Formula, Symmetry, System, Theory, Calculated band gap E_g [eV]
tetragonal Li3Ag5, #123, -, HSE06, 0.0
trigonal W3TiHf2C2, #156, +2.25% equibiaxial strain in (0001), SCAN, 0.0